First-principles data

Cs$_3$GdO$_3$ in C2/m, #12 / r2SCAN+rVV10 / magnetic moment per atom 0.0 Bohr magnetons per atom
CsKB8O12F2 in P321 / r2SCAN shifted to the HSE06 gap / direct optical absorption onset E$_{onset}$ at 1 μm⁻¹ 8.88 eV / calculated absorption onset relative to the band gap 0.77 eV / direct optical absorption onset E$_{onset}$ at 10 μm⁻¹ 9.18 eV / α$_{direct}$ at λ = 589 nm 0.00 per μm / ideal solar cell efficiency for a 0.5 μm thick absorber with direct absorption only 0.0 %
PbInVCl6 in P312 / r2SCAN+U+rVV10 / effective hole mass parallel to the ab plane 4.6 m_0 / hole mass parallel to the c-axis 0.84 m_0
MgMnCrS$_4$ in C2/c, #15 / r2SCAN / B$_0$ 80 GPa
Ba2NpMoO6 in I4/m / r2SCAN+U shifted to the HSE06 gap / n$_∞$ 2.36 / ion-clamped dielectric constant 5.57 / real part of the complex refractive index at 589 nm 2.96 / long-wavelength birefringence 0.186 / birefringence value (Δn) at λ = 589 nm 1.472 / direct optical absorption onset E$_{onset}$ at 1 μm⁻¹ 1.54 eV
Sc$_2$ZrPt$_9$ in P4/mmm, #123 / r2SCAN / stiffness matrix element C$_{11}$ 326 GPa / stiffness matrix element C$_{12}$ 176 GPa / stiffness matrix element C$_{13}$ 177 GPa / stiffness matrix element C$_{33}$ 323 GPa / stiffness matrix element C$_{44}$ 123 GPa / stiffness matrix element C$_{66}$ 122 GPa
CuPdOSe in P4/nmm, #129 / r2SCAN / Se 4p orbital occupancy per atom 3.4 / occupied Se 4p band center relative to the Fermi level -5.28 eV
Rb$_3$Al$_2$(PO$_4$)$_3$ in Cmc2$_1$, #36 / r2SCAN shifted to the HSE06 gap / refractive index along the a axis at 589 nm 1.52 / refractive index n$_b$ at 589 nm 1.52 / refractive index along the c axis at 589 nm 1.51
BaCuIrO6 in C2 / r2SCAN / average net Bader charge per Ba atom 1.71 e / average net Bader charge per Cu atom 1.37 e / average net Bader charge per Ir atom 2.40 e / average net Bader charge per O atom -0.91 e
AcHBrCl in R3m, #160 / r2SCAN+rVV10 / EFG tensor eigenvalue V$_{zz}$ for Br 1.21 ×10²¹ V/m² / asymmetry parameter η of the Br EFG tensor 0.00 / absolute value of the nuclear quadrupole coupling constant of bromine 9.01 MHz / frequency of the uppermost Br NQR line 4.50 MHz / EFG tensor eigenvalue V$_{zz}$ for Cl -0.67 ×10²¹ V/m² / asymmetry parameter η of the Cl EFG tensor 0.00
FrCeS$_2$ in P6$_3$/mmc, #194 / r2SCAN+rVV10 / Ce 5d orbital occupancy per atom 1.7 / Ce 4f orbital occupancy per atom 1.2 / DOS-weighted average of E − E$_{VBM}$ over occupied Ce 4f states -0.31 eV / S 3p orbital occupancy per atom 4.9 / DOS-weighted average of E − E$_{VBM}$ over occupied S 3p states -2.97 eV
MgSbS$_2$Cl in C2/m, #12 / r2SCAN+rVV10 / first-neighbor distance r(Sb–S) 2.49 Å / first-neighbor distance r(Mg–Cl) 2.52 Å / first-neighbor distance r(Mg–S) 2.52 Å